Relaxed structures from a DFT study of the reaction O-SiH2(NHtBu)* + iPrOH → O-SiH2(OiPr)* + tBuNH2 (co-reactant's ligand exchange; following O-H* + SiH2(NHtBu)2 → O-SiH2(NHtBu)* + tBuNH2; the grafted Si is bonded to one O of the surface) on α-cristobalite SiO2(101) with 4.9 single silanols per nm²

They can include metastable forms, forms that only their symmetry keeps from distorting, and reference structures, such as a clean host or a free molecule. Many lattices were held, and may come from another functional. Learned potentials proposed many of the starting structures, and made any amorphous part.

A slab (7 C, 35 H, 1 N, 65 O and 33 Si atoms), relaxed in r2SCAN+rVV10 with the first 40 atoms held:
141
Lattice="12.8567 0 0 -2.0524 12.6918 0 0 0 25" pbc="T T F"
H 7.08 2.814 6
H 3.353 5.987 6
H -0.375 9.16 6
H 8.755 12.333 6
H 1.73 0.184 6.474
H 10.859 3.357 6.474
H 7.132 6.53 6.474
H 3.405 9.703 6.474
O 5.86 1.102 7.332
O 2.133 4.275 7.332
O 11.262 7.448 7.332
O 7.535 10.621 7.332
Si 6.589 2.542 7.355
Si 2.862 5.715 7.355
Si -0.866 8.888 7.355
Si 8.264 12.061 7.355
Si 2.254 0.295 7.843
O 9.267 0.518 7.774
Si 11.383 3.467 7.843
O 5.539 3.691 7.774
Si 7.656 6.64 7.843
O 1.812 6.864 7.774
Si 3.929 9.813 7.843
O 10.941 10.037 7.774
O 0 2.816 7.898
O 9.129 5.989 7.898
O 5.402 9.162 7.898
O 1.675 12.335 7.898
Si 5.232 0.017 8.345
O 2.383 1.84 8.29
Si 1.505 3.19 8.345
O 11.512 5.013 8.29
Si 10.634 6.363 8.345
O 7.785 8.186 8.29
Si 6.907 9.536 8.345
O 4.058 11.358 8.29
O 7.806 2.577 8.414
O 4.078 5.75 8.414
O 0.351 8.923 8.414
O 9.481 12.096 8.414
Si 5.378 4.89 8.849
Si 1.652 8.064 8.848
Si 9.111 1.722 8.853
O 10.409 2.681 8.865
O 6.678 5.85 8.866
O 2.952 9.023 8.867
Si 10.78 11.238 8.855
O -0.772 12.191 8.867
O 1.52 3.877 9.795
O 10.676 7.018 9.817
O 6.902 10.19 9.825
O 5.199 0.61 9.853
O 5.2 4.277 10.334
O 1.467 7.459 10.335
O 8.957 1.16 10.361
O 10.579 10.671 10.356
O 0.157 2.162 11.226
Si 0.863 3.621 11.236
O 9.172 5.386 11.207
Si 9.983 6.787 11.248
Si 4.587 0.457 11.343
O 5.41 8.594 11.264
Si 6.24 9.989 11.281
O 1.717 11.755 11.464
O -0.217 4.779 11.566
O 8.978 8.007 11.563
O 3.606 1.703 11.664
O 5.267 11.22 11.654
Si 9.45 1.415 11.886
Si 5.687 4.543 11.856
Si 1.933 7.67 11.869
Si 11.067 10.867 11.891
O 7.151 3.926 12.138
O 5.834 6.13 12.116
O 3.406 7.061 12.143
O -0.333 10.219 12.119
O 10.922 0.815 12.162
O 9.563 2.989 12.232
O 2.054 9.236 12.235
O 2.042 3.742 12.326
Si 4.956 7.462 12.331
O -1.647 12.43 12.277
O 5.797 0.509 12.416
Si 12.482 1.148 12.384
Si 8.692 4.34 12.354
O 11.127 6.781 12.395
O 7.414 9.964 12.395
Si 1.201 10.594 12.475
Si -0.411 5.899 12.722
Si 8.736 9.101 12.735
Si 3.333 2.867 12.769
O 0.87 6.883 12.806
O 10.002 10.101 12.847
Si 5.072 12.363 12.794
O 8.398 0.664 12.851
O 4.628 3.842 12.853
O -0.096 1.855 13.828
O 8.92 5.041 13.814
O 5.19 8.021 13.846
O 1.398 11.026 14.025
H 0.844 1.9 14.085
H 9.831 5.001 14.142
O -0.738 5.166 14.143
H 6.109 8.163 14.119
O 8.387 8.332 14.131
O 2.875 2.272 14.193
H 8.703 7.423 14.221
O 4.885 11.694 14.236
H -0.405 4.265 14.25
H 2.136 10.516 14.531
H 3.702 9.145 14.639
H 3.451 1.617 14.694
H 2.484 7.252 15.078
H 1.717 12.407 15.124
H 1.102 8.356 15.207
N 3.358 9.777 15.367
O 4.144 0.514 15.553
Si 4.672 10.902 15.633
C 1.904 7.872 15.77
H 5.945 10.212 15.952
H 1.655 1.336 16.403
C 2.795 8.907 16.45
H 1.45 7.208 16.51
H 4.534 7.61 16.546
H -0.238 12.264 16.49
H 4.32 11.823 16.732
H 3.691 2.81 16.794
H 1.176 10.29 16.848
C 2.135 0.515 16.943
C 3.646 0.657 16.901
C 3.909 8.198 17.223
H 5.213 2.071 17.331
C 4.125 2.006 17.396
C 1.961 9.762 17.396
H 2.053 12.56 17.509
H 4.551 8.915 17.747
H 2.58 10.496 17.918
H 1.781 0.53 17.977
H 3.483 7.524 17.972
H 1.486 9.128 18.149
H 3.828 2.153 18.437

A slab (7 C, 35 H, 1 N, 65 O and 33 Si atoms), relaxed in r2SCAN+rVV10 with the first 40 atoms held:
141
Lattice="12.8567 0 0 -2.0524 12.6918 0 0 0 25" pbc="T T F"
H 7.08 2.814 6
H 3.353 5.987 6
H -0.375 9.16 6
H 8.755 12.333 6
H 1.73 0.184 6.474
H 10.859 3.357 6.474
H 7.132 6.53 6.474
H 3.405 9.703 6.474
O 5.86 1.102 7.332
O 2.133 4.275 7.332
O 11.262 7.448 7.332
O 7.535 10.621 7.332
Si 6.589 2.542 7.355
Si 2.862 5.715 7.355
Si -0.866 8.888 7.355
Si 8.264 12.061 7.355
Si 2.254 0.295 7.843
O 9.267 0.518 7.774
Si 11.383 3.467 7.843
O 5.539 3.691 7.774
Si 7.656 6.64 7.843
O 1.812 6.864 7.774
Si 3.929 9.813 7.843
O 10.941 10.037 7.774
O 0 2.816 7.898
O 9.129 5.989 7.898
O 5.402 9.162 7.898
O 1.675 12.335 7.898
Si 5.232 0.017 8.345
O 2.383 1.84 8.29
Si 1.505 3.19 8.345
O 11.512 5.013 8.29
Si 10.634 6.363 8.345
O 7.785 8.186 8.29
Si 6.907 9.536 8.345
O 4.058 11.358 8.29
O 7.806 2.577 8.414
O 4.078 5.75 8.414
O 0.351 8.923 8.414
O 9.481 12.096 8.414
Si 5.38 4.891 8.846
Si 9.108 1.72 8.854
O 10.409 2.678 8.865
O 6.679 5.851 8.867
Si 1.65 8.068 8.852
O 2.955 9.02 8.867
Si 10.777 11.237 8.852
O -0.772 12.189 8.868
O 5.246 0.611 9.845
O 1.536 3.838 9.821
O 10.671 7.012 9.82
O 6.908 10.177 9.828
O 5.201 4.282 10.331
O 10.542 10.666 10.343
O 8.933 1.163 10.36
O 1.449 7.507 10.356
O 0.113 2.14 11.226
O 9.182 5.364 11.209
Si 4.611 0.42 11.314
Si 0.865 3.573 11.258
Si 9.984 6.771 11.253
O 5.421 8.595 11.298
Si 6.251 9.992 11.289
O 1.762 11.706 11.401
O 3.609 1.663 11.59
O -0.177 4.763 11.59
O 8.973 7.981 11.581
O 5.279 11.232 11.629
Si 9.421 1.396 11.89
Si 5.686 4.54 11.853
Si 1.918 7.695 11.893
Si 11.056 10.846 11.869
O -0.335 10.195 12.022
O 10.887 0.77 12.137
O 7.149 3.926 12.139
O 5.806 6.122 12.146
O 3.389 7.065 12.121
O 9.557 2.969 12.247
Si 4.936 7.463 12.345
O 2.033 9.245 12.338
O -1.657 12.409 12.265
O 5.772 0.483 12.435
Si 12.443 1.108 12.37
O 2.02 3.618 12.392
Si 8.694 4.326 12.36
O 11.135 6.757 12.393
O 7.425 9.957 12.4
Si 1.165 10.62 12.453
Si 3.367 2.789 12.728
Si -0.401 5.887 12.736
O 4.621 3.806 12.826
O 0.869 6.885 12.828
Si 8.741 9.085 12.75
O 10.014 10.08 12.842
Si 5.059 12.331 12.814
O 8.364 0.665 12.86
O -0.17 1.808 13.826
O 8.913 5.031 13.818
O 5.096 7.996 13.877
O 1.151 11.15 13.969
H 0.73 1.725 14.173
O 3.048 2.084 14.161
H 9.82 4.998 14.156
O -0.725 5.157 14.158
H 8.662 7.401 14.222
O 8.423 8.334 14.156
H 5.933 8.383 14.173
O 4.883 11.605 14.212
H -0.409 4.25 14.26
H 3.67 1.411 14.463
H 1.849 11.607 14.529
H 3.789 8.904 14.762
H 2.388 9.763 14.98
H 2.886 6.812 15.289
H 1.312 7.621 15.41
N 3.26 9.478 15.436
H 5.566 10.018 15.717
Si 4.406 11.007 15.687
O 2.922 12.031 15.658
H 4.948 2.055 15.934
C 2.208 7.338 15.969
H 2.637 0.72 16.109
C 2.888 8.559 16.582
H 6.354 1.349 16.74
H 4.859 7.651 16.671
C 4.602 0.092 16.818
C 5.268 1.459 16.794
H 1.909 6.641 16.755
C 3.089 0.166 16.935
H 1.029 9.61 16.944
H 0.597 11.859 16.947
H 4.711 11.54 17.057
C 4.148 8.15 17.333
C 1.922 9.3 17.493
H 5.024 2.023 17.699
H 2.932 12.256 17.705
H 4.646 9.012 17.784
H 2.814 0.674 17.863
H 2.387 10.185 17.934
H 3.872 7.455 18.13
H 1.607 8.64 18.305

A slab (7 C, 35 H, 1 N, 65 O and 33 Si atoms), relaxed in r2SCAN+rVV10 with the first 40 atoms held:
141
Lattice="12.8567 0 0 -2.0524 12.6918 0 0 0 25" pbc="T T F"
H 7.08 2.814 6
H 3.353 5.987 6
H -0.375 9.16 6
H 8.755 12.333 6
H 1.73 0.184 6.474
H 10.859 3.357 6.474
H 7.132 6.53 6.474
H 3.405 9.703 6.474
O 5.86 1.102 7.332
O 2.133 4.275 7.332
O 11.262 7.448 7.332
O 7.535 10.621 7.332
Si 6.589 2.542 7.355
Si 2.862 5.715 7.355
Si -0.866 8.888 7.355
Si 8.264 12.061 7.355
Si 2.254 0.295 7.843
O 9.267 0.518 7.774
Si 11.383 3.467 7.843
O 5.539 3.691 7.774
Si 7.656 6.64 7.843
O 1.812 6.864 7.774
Si 3.929 9.813 7.843
O 10.941 10.037 7.774
O 0 2.816 7.898
O 9.129 5.989 7.898
O 5.402 9.162 7.898
O 1.675 12.335 7.898
Si 5.232 0.017 8.345
O 2.383 1.84 8.29
Si 1.505 3.19 8.345
O 11.512 5.013 8.29
Si 10.634 6.363 8.345
O 7.785 8.186 8.29
Si 6.907 9.536 8.345
O 4.058 11.358 8.29
O 7.806 2.577 8.414
O 4.078 5.75 8.414
O 0.351 8.923 8.414
O 9.481 12.096 8.414
Si 9.108 1.721 8.847
Si 1.643 8.065 8.849
Si 10.778 11.238 8.849
O 10.409 2.678 8.864
Si 5.379 4.893 8.859
O 6.682 5.848 8.865
O 2.956 9.011 8.869
O -0.773 12.19 8.867
O 5.281 0.633 9.835
O 1.549 3.831 9.824
O 10.697 7.014 9.814
O 6.91 10.124 9.858
O 8.938 1.142 10.343
O 1.359 7.498 10.333
O 10.538 10.672 10.341
O 5.206 4.337 10.372
O 0.148 2.102 11.208
O 9.205 5.336 11.169
Si 10.013 6.739 11.237
O 1.805 11.613 11.229
Si 4.629 0.343 11.281
Si 0.901 3.536 11.264
O 5.469 8.49 11.333
Si 6.288 9.885 11.333
O 3.594 1.543 11.609
O -0.152 4.708 11.618
O 9.001 7.943 11.577
O 5.318 11.123 11.704
Si 1.898 7.647 11.849
Si 9.442 1.376 11.863
Si 5.666 4.522 11.917
O 3.363 6.984 11.921
Si 11.085 10.836 11.855
O -0.305 10.188 11.971
O 10.907 0.752 12.113
O 9.563 2.947 12.222
O 7.16 3.952 12.163
Si 8.718 4.314 12.335
O 2.044 9.191 12.306
O -1.635 12.391 12.28
O 5.782 0.376 12.418
Si 12.462 1.09 12.36
O 2.063 3.553 12.391
O 5.728 6.073 12.37
O 11.157 6.717 12.381
Si 4.841 7.432 12.398
O 7.467 9.867 12.45
Si 1.216 10.588 12.352
Si -0.384 5.847 12.745
O 8.383 0.639 12.826
Si 3.373 2.669 12.751
O 4.646 3.666 12.844
O 0.888 6.837 12.83
Si 8.812 9.034 12.759
O 10.063 10.053 12.835
Si 5.098 12.288 12.804
O -0.169 1.806 13.812
O 9.01 5.029 13.78
O 1.338 11.298 13.796
O 4.762 8.094 13.863
H 9.928 4.956 14.092
H 8.923 7.298 14.125
H 0.736 1.756 14.154
O 3.029 1.937 14.167
O -0.752 5.13 14.166
O 8.65 8.227 14.176
H 3.33 1.021 14.261
H -0.415 4.234 14.295
O 4.977 11.666 14.279
H 1.979 10.836 14.445
H 5.406 7.853 14.598
H 6.871 5.725 14.771
H 3.58 9.453 14.835
H 0.759 8.863 15.191
H 2.076 7.681 15.286
H 4.462 5.761 15.4
H 7.225 7.881 15.417
N 3.112 10.142 15.435
Si 4.151 11.512 15.673
C 6.572 6.045 15.776
O 6.4 7.488 15.757
H 5.372 0.024 15.915
C 1.479 8.392 15.866
H 5.285 4.352 16.079
C 5.227 5.442 16.115
H 8.605 6.153 16.51
C 2.38 9.435 16.524
H 0.925 7.831 16.623
H 0.844 10.968 16.609
H 7.816 4.592 16.762
C 7.655 5.673 16.766
H 5.134 11.368 16.771
H 4.022 8.072 16.91
H 4.914 5.743 17.119
C 1.537 10.456 17.283
C 3.363 8.742 17.468
H 7.371 5.986 17.774
H 2.164 11.209 17.772
H 3.99 9.468 17.992
H 0.956 9.957 18.062
H 2.826 8.153 18.218

A slab (7 C, 35 H, 1 N, 65 O and 33 Si atoms), relaxed in r2SCAN+rVV10 with the first 40 atoms held:
141
Lattice="12.8567 0 0 -2.0524 12.6918 0 0 0 25" pbc="T T F"
H 7.08 2.814 6
H 3.353 5.987 6
H -0.375 9.16 6
H 8.755 12.333 6
H 1.73 0.184 6.474
H 10.859 3.357 6.474
H 7.132 6.53 6.474
H 3.405 9.703 6.474
O 5.86 1.102 7.332
O 2.133 4.275 7.332
O 11.262 7.448 7.332
O 7.535 10.621 7.332
Si 6.589 2.542 7.355
Si 2.862 5.715 7.355
Si -0.866 8.888 7.355
Si 8.264 12.061 7.355
Si 2.254 0.295 7.843
O 9.267 0.518 7.774
Si 11.383 3.467 7.843
O 5.539 3.691 7.774
Si 7.656 6.64 7.843
O 1.812 6.864 7.774
Si 3.929 9.813 7.843
O 10.941 10.037 7.774
O 0 2.816 7.898
O 9.129 5.989 7.898
O 5.402 9.162 7.898
O 1.675 12.335 7.898
Si 5.232 0.017 8.345
O 2.383 1.84 8.29
Si 1.505 3.19 8.345
O 11.512 5.013 8.29
Si 10.634 6.363 8.345
O 7.785 8.186 8.29
Si 6.907 9.536 8.345
O 4.058 11.358 8.29
O 7.806 2.577 8.414
O 4.078 5.75 8.414
O 0.351 8.923 8.414
O 9.481 12.096 8.414
Si 9.109 1.722 8.848
Si 1.643 8.065 8.85
Si 10.778 11.239 8.848
O 10.409 2.678 8.864
Si 5.378 4.893 8.858
O 6.682 5.847 8.865
O 2.956 9.01 8.869
O -0.772 12.19 8.867
O 5.283 0.633 9.835
O 1.551 3.834 9.822
O 10.695 7.01 9.816
O 6.909 10.119 9.86
O 8.941 1.153 10.349
O 1.359 7.499 10.334
O 10.541 10.672 10.34
O 5.199 4.332 10.366
O 0.147 2.104 11.202
O 9.206 5.335 11.179
Si 10.016 6.736 11.242
O 1.818 11.605 11.229
Si 4.634 0.339 11.282
Si 0.901 3.536 11.262
Si 6.294 9.883 11.339
O 5.479 8.486 11.354
O 3.592 1.533 11.611
O -0.151 4.708 11.616
O 9.007 7.943 11.582
O 5.323 11.121 11.706
Si 1.903 7.642 11.849
Si 9.444 1.382 11.871
Si 5.665 4.51 11.909
O 3.368 6.979 11.913
Si 11.094 10.841 11.852
O -0.297 10.191 11.967
O 10.91 0.757 12.116
O 7.158 3.933 12.142
O 9.563 2.951 12.245
Si 8.707 4.314 12.34
O 2.049 9.185 12.31
O -1.628 12.396 12.275
O 5.787 0.375 12.419
Si 12.466 1.094 12.358
O 2.063 3.549 12.388
O 5.735 6.06 12.365
O 11.161 6.714 12.384
Si 4.844 7.417 12.404
O 7.478 9.872 12.45
Si 1.225 10.583 12.352
Si 3.371 2.662 12.749
Si -0.381 5.844 12.747
O 8.388 0.637 12.829
O 4.646 3.657 12.838
O 0.893 6.833 12.83
Si 8.825 9.041 12.758
O 10.073 10.061 12.835
Si 5.103 12.287 12.805
O -0.161 1.81 13.809
O 8.965 5.041 13.788
O 1.346 11.294 13.797
O 4.75 8.049 13.881
H 0.747 1.763 14.147
H 9.878 4.975 14.112
H 8.861 7.292 14.112
O 3.022 1.933 14.166
O -0.743 5.124 14.168
O 8.683 8.243 14.182
H 3.327 1.019 14.264
H -0.419 4.222 14.287
O 4.982 11.659 14.279
H 1.982 10.83 14.447
H 5.424 7.84 14.594
H 3.583 9.44 14.835
H 5.387 5.374 14.981
H 1.987 7.715 15.269
H 0.708 8.942 15.254
H 7.278 8.071 15.394
N 3.12 10.13 15.437
H 7.655 5.984 15.746
Si 4.156 11.503 15.672
O 6.466 7.682 15.767
H 5.375 0.014 15.912
C 1.439 8.43 15.888
C 5.607 5.457 16.048
C 6.789 6.371 16.297
H 5.818 4.455 16.428
C 2.4 9.426 16.534
H 4.715 5.833 16.558
H 0.896 7.868 16.653
H 0.933 11.019 16.711
H 3.99 7.987 16.828
H 5.137 11.362 16.773
C 1.624 10.459 17.347
C 3.391 8.677 17.426
C 7.127 6.503 17.769
H 2.299 11.171 17.836
H 7.965 7.188 17.918
H 4.078 9.367 17.924
H 1.048 9.963 18.131
H 7.398 5.531 18.192
H 2.863 8.105 18.195
H 6.264 6.893 18.316

A slab (7 C, 35 H, 1 N, 65 O and 33 Si atoms), relaxed in r2SCAN+rVV10 with the first 40 atoms held:
141
Lattice="12.8567 0 0 -2.0524 12.6918 0 0 0 25" pbc="T T F"
H 7.08 2.814 6
H 3.353 5.987 6
H -0.375 9.16 6
H 8.755 12.333 6
H 1.73 0.184 6.474
H 10.859 3.357 6.474
H 7.132 6.53 6.474
H 3.405 9.703 6.474
O 5.86 1.102 7.332
O 2.133 4.275 7.332
O 11.262 7.448 7.332
O 7.535 10.621 7.332
Si 6.589 2.542 7.355
Si 2.862 5.715 7.355
Si -0.866 8.888 7.355
Si 8.264 12.061 7.355
Si 2.254 0.295 7.843
O 9.267 0.518 7.774
Si 11.383 3.467 7.843
O 5.539 3.691 7.774
Si 7.656 6.64 7.843
O 1.812 6.864 7.774
Si 3.929 9.813 7.843
O 10.941 10.037 7.774
O 0 2.816 7.898
O 9.129 5.989 7.898
O 5.402 9.162 7.898
O 1.675 12.335 7.898
Si 5.232 0.017 8.345
O 2.383 1.84 8.29
Si 1.505 3.19 8.345
O 11.512 5.013 8.29
Si 10.634 6.363 8.345
O 7.785 8.186 8.29
Si 6.907 9.536 8.345
O 4.058 11.358 8.29
O 7.806 2.577 8.414
O 4.078 5.75 8.414
O 0.351 8.923 8.414
O 9.481 12.096 8.414
Si 9.108 1.72 8.844
Si 1.645 8.066 8.849
Si 10.778 11.239 8.849
O 10.408 2.678 8.865
Si 5.378 4.893 8.853
O 6.681 5.848 8.867
O 2.956 9.013 8.869
O -0.772 12.191 8.866
O 5.288 0.636 9.834
O 1.562 3.833 9.822
O 10.657 7.011 9.824
O 6.912 10.136 9.849
O 8.937 1.12 10.332
O 1.384 7.499 10.339
O 10.55 10.674 10.342
O 5.193 4.317 10.355
O 0.158 2.102 11.194
O 9.209 5.342 11.223
O 1.835 11.604 11.233
Si 4.647 0.34 11.282
Si 0.913 3.533 11.262
Si 10.01 6.75 11.276
O 5.488 8.49 11.324
Si 6.308 9.89 11.329
O 3.602 1.529 11.619
O -0.135 4.706 11.618
O 9.006 7.946 11.665
O 5.315 11.112 11.703
Si 9.46 1.357 11.844
Si 5.681 4.49 11.889
O 3.39 6.989 11.948
Si 1.92 7.644 11.856
Si -1.752 10.843 11.853
O -0.283 10.19 11.964
O 10.925 0.727 12.082
O 7.163 3.889 12.117
O 9.585 2.929 12.182
Si 12.473 1.085 12.341
Si 8.714 4.277 12.341
O 5.764 6.045 12.331
O 2.065 9.187 12.321
O -1.598 12.401 12.268
O 5.802 0.381 12.418
O 2.073 3.54 12.392
O 11.189 6.713 12.383
Si 4.889 7.41 12.373
O 7.484 9.889 12.434
Si 1.235 10.582 12.351
O 8.409 0.625 12.821
Si 3.386 2.662 12.753
O 4.658 3.663 12.839
Si -0.362 5.841 12.751
O 0.917 6.829 12.834
Si 8.828 9.071 12.826
O 10.089 10.083 12.845
Si 5.116 12.286 12.797
O -0.183 1.807 13.796
O 8.904 4.902 13.831
O 1.355 11.293 13.799
O 4.899 8.039 13.869
H 9.812 5.089 14.109
H 0.715 1.757 14.154
O 3.068 1.939 14.181
H -0.455 4.186 14.245
O -0.69 5.121 14.177
H 3.333 1.01 14.251
O 8.743 8.437 14.306
O 4.992 11.67 14.277
H 1.989 10.827 14.437
H 5.514 7.628 14.522
H 8.089 7.758 14.525
H 6.603 5.013 14.678
H 3.629 9.429 14.81
H 4.226 5.654 15.147
H 2.007 7.698 15.21
H 0.738 8.932 15.255
N 3.164 10.101 15.429
O 6.594 6.828 15.552
C 6.314 5.394 15.658
Si 4.183 11.485 15.671
H 4.622 4.085 15.85
C 4.839 5.156 15.901
C 1.477 8.4 15.861
H 3.338 12.671 15.951
H 6.591 7.201 16.443
H 8.253 4.975 16.495
C 2.457 9.372 16.514
H 0.944 7.819 16.618
C 7.202 4.784 16.717
H 4.018 7.894 16.731
H 7.049 3.703 16.758
H 1.009 10.97 16.763
H 5.175 11.332 16.763
H 4.541 5.518 16.891
C 3.459 8.589 17.366
C 1.704 10.384 17.372
H 6.962 5.192 17.707
H 4.169 9.26 17.858
H 2.391 11.075 17.874
H 2.945 8.006 18.136
H 1.132 9.869 18.147

A slab (7 C, 35 H, 1 N, 65 O and 33 Si atoms), relaxed in r2SCAN+rVV10 with the first 40 atoms held:
141
Lattice="12.8567 0 0 -2.0524 12.6918 0 0 0 25" pbc="T T F"
H 7.08 2.814 6
H 3.353 5.987 6
H -0.375 9.16 6
H 8.755 12.333 6
H 1.73 0.184 6.474
H 10.859 3.357 6.474
H 7.132 6.53 6.474
H 3.405 9.703 6.474
O 5.86 1.102 7.332
O 2.133 4.275 7.332
O 11.262 7.448 7.332
O 7.535 10.621 7.332
Si 6.589 2.542 7.355
Si 2.862 5.715 7.355
Si -0.866 8.888 7.355
Si 8.264 12.061 7.355
Si 2.254 0.294 7.843
O 9.266 0.518 7.774
Si 11.383 3.467 7.843
O 5.539 3.691 7.774
Si 7.656 6.64 7.843
O 1.812 6.864 7.774
Si 3.929 9.813 7.843
O 10.942 10.037 7.774
O 0 2.816 7.898
O 9.129 5.989 7.898
O 5.402 9.162 7.898
O 1.675 12.335 7.898
Si 5.232 0.017 8.345
O 2.383 1.84 8.29
Si 1.505 3.19 8.345
O 11.512 5.013 8.29
Si 10.634 6.363 8.345
O 7.785 8.186 8.29
Si 6.907 9.536 8.345
O 4.058 11.358 8.29
O 7.806 2.577 8.414
O 4.078 5.75 8.414
O 0.351 8.923 8.414
O 9.48 12.096 8.414
Si 9.109 1.72 8.848
Si 10.78 11.241 8.844
O 10.407 2.68 8.865
Si 5.375 4.891 8.852
O 6.681 5.845 8.869
Si 1.647 8.066 8.85
O 2.957 9.014 8.869
O -0.772 12.193 8.865
O 5.299 0.646 9.829
O 1.559 3.845 9.817
O 10.646 6.993 9.833
O 6.909 10.124 9.854
O 8.945 1.134 10.343
O 5.166 4.303 10.344
O 1.403 7.5 10.343
O 10.563 10.671 10.333
O 0.121 2.139 11.18
O 1.858 11.608 11.217
Si 4.658 0.349 11.277
Si 0.901 3.555 11.254
O 9.187 5.372 11.289
Si 10.009 6.772 11.296
Si 6.319 9.897 11.343
O 5.511 8.493 11.385
O 3.602 1.529 11.607
O -0.133 4.738 11.613
O 9.031 7.992 11.673
O 5.318 11.119 11.698
Si -1.722 10.876 11.832
Si 9.46 1.362 11.861
Si 5.661 4.464 11.875
Si 1.937 7.651 11.862
O 3.406 6.997 11.975
O -0.26 10.212 11.955
O 10.928 0.739 12.104
O 7.141 3.84 12.068
O 9.578 2.938 12.211
O -1.566 12.441 12.214
Si 12.48 1.106 12.332
Si 8.668 4.262 12.344
O 5.786 6.018 12.302
O 2.084 9.196 12.318
Si 1.26 10.595 12.341
O 5.808 0.392 12.416
O 2.06 3.539 12.383
O 11.19 6.732 12.4
Si 4.914 7.382 12.403
O 7.507 9.93 12.435
Si 3.368 2.655 12.745
O 8.41 0.622 12.832
O 4.64 3.654 12.837
Si -0.357 5.861 12.758
O 0.922 6.849 12.837
Si 8.864 9.132 12.827
O 10.116 10.149 12.837
Si 5.114 12.284 12.801
O -0.151 1.808 13.791
O 1.39 11.312 13.785
O 8.765 4.86 13.871
O 4.958 7.924 13.935
H 0.757 1.763 14.127
H 3.317 0.999 14.24
O 3.023 1.918 14.159
O -0.683 5.137 14.182
H 9.657 5.081 14.178
H -0.414 4.212 14.264
O 8.815 8.52 14.311
O 4.979 11.644 14.269
H 2.016 10.835 14.423
H 5.644 7.483 14.482
H 8.115 7.881 14.561
H 7.471 5.896 14.794
H 3.604 9.368 14.848
O 7.053 6.684 15.194
H 1.827 7.756 15.187
H 0.642 9.073 15.198
N 3.148 10.073 15.434
Si 4.211 11.424 15.683
C 1.329 8.495 15.821
H 3.399 12.615 16.027
H 9.382 6.712 16.535
C 2.356 9.4 16.5
C 7.231 6.669 16.636
H 0.742 7.954 16.568
H 8.696 5.072 16.65
H 6.106 8.51 16.744
H 1.024 11.102 16.701
H 5.239 11.213 16.732
H 3.782 7.795 16.789
H 7.865 8.726 16.751
C 8.593 6.106 16.99
H 6.441 6.03 17.053
C 7.048 8.095 17.11
C 1.648 10.465 17.333
C 3.267 8.551 17.389
H 4.019 9.168 17.888
H 2.364 11.101 17.866
H 8.731 6.118 18.074
H 1.009 9.99 18.08
H 2.684 8.034 18.157
H 7.03 8.128 18.202

A slab (3 C, 24 H, 65 O and 33 Si atoms), relaxed in r2SCAN+rVV10 with the first 40 atoms held:
125
Lattice="12.8567 0 0 -2.0524 12.6918 0 0 0 25" pbc="T T F"
H 7.08 2.814 6
H 3.353 5.987 6
H -0.375 9.16 6
H 8.755 12.333 6
H 1.73 0.184 6.474
H 10.859 3.357 6.474
H 7.132 6.53 6.474
H 3.405 9.703 6.474
O 5.86 1.102 7.332
O 2.133 4.275 7.332
O 11.262 7.448 7.332
O 7.535 10.621 7.332
Si 6.589 2.542 7.355
Si 2.862 5.715 7.355
Si -0.866 8.888 7.355
Si 8.264 12.061 7.355
Si 2.254 0.295 7.843
O 9.267 0.518 7.774
Si 11.383 3.467 7.843
O 5.539 3.691 7.774
Si 7.656 6.64 7.843
O 1.812 6.864 7.774
Si 3.929 9.813 7.843
O 10.941 10.037 7.774
O 0 2.816 7.898
O 9.129 5.989 7.898
O 5.402 9.162 7.898
O 1.675 12.335 7.898
Si 5.232 0.017 8.345
O 2.383 1.84 8.29
Si 1.505 3.19 8.345
O 11.512 5.013 8.29
Si 10.634 6.363 8.345
O 7.785 8.186 8.29
Si 6.907 9.536 8.345
O 4.058 11.358 8.29
O 7.806 2.577 8.414
O 4.078 5.75 8.414
O 0.351 8.923 8.414
O 9.481 12.096 8.414
Si 9.108 1.722 8.848
O 10.409 2.679 8.864
Si 5.377 4.89 8.854
O 6.679 5.847 8.866
Si 1.651 8.066 8.856
O 2.955 9.02 8.866
Si 10.777 11.238 8.852
O -0.773 12.189 8.867
O 5.271 0.637 9.834
O 1.536 3.834 9.823
O 10.668 7.01 9.82
O 6.902 10.16 9.835
O 8.935 1.155 10.349
O 5.182 4.297 10.345
O 10.536 10.673 10.345
O 1.453 7.509 10.361
O 0.103 2.139 11.222
O 9.162 5.361 11.198
Si 9.975 6.761 11.249
O 1.744 11.665 11.24
Si 4.594 0.383 11.273
Si 0.87 3.567 11.262
O 5.452 8.534 11.312
Si 6.253 9.942 11.296
O 3.573 1.598 11.581
O -0.166 4.761 11.597
O 8.967 7.975 11.581
O 5.265 11.172 11.641
Si 9.415 1.4 11.875
Si 5.651 4.51 11.882
Si 1.911 7.702 11.905
Si 11.046 10.854 11.871
O -0.341 10.219 12.027
O 10.875 0.773 12.146
O 7.13 3.912 12.132
O 9.541 2.97 12.236
O 5.757 6.079 12.241
O 3.378 7.08 12.151
O 2.019 9.258 12.33
O -1.675 12.414 12.278
O 5.736 0.405 12.421
Si 12.431 1.119 12.375
O 2.027 3.587 12.393
Si 8.67 4.324 12.35
O 11.123 6.743 12.39
Si 4.925 7.454 12.408
O 7.432 9.958 12.403
Si 1.18 10.64 12.372
Si 3.343 2.708 12.739
Si -0.407 5.885 12.74
Si 8.741 9.077 12.75
O 8.342 0.658 12.823
O 4.61 3.712 12.835
O 0.852 6.895 12.831
O 10.017 10.069 12.845
Si 5.055 12.312 12.773
O -0.183 1.826 13.827
O 8.896 5.032 13.806
O 1.3 11.384 13.808
O 5.108 8.05 13.908
O 3.002 1.948 14.142
H 9.802 4.986 14.146
H 3.281 1.024 14.208
H 0.729 1.788 14.153
O -0.743 5.155 14.159
H 8.688 7.404 14.237
H 6.017 8.182 14.212
O 8.409 8.325 14.156
O 4.924 11.644 14.224
H -0.422 4.251 14.27
H 1.924 10.999 14.469
H 2.664 7.827 15.048
H 1.089 8.646 15.14
O 3.064 10.386 15.564
C 1.935 8.275 15.725
Si 4.587 11.006 15.664
H 5.539 9.931 16.009
H 1.564 7.5 16.401
C 2.564 9.402 16.513
H 4.631 12.08 16.682
H 0.753 10.497 16.89
H 3.424 9.015 17.078
C 1.596 10.089 17.454
H 2.082 10.905 17.992
H 1.207 9.376 18.185
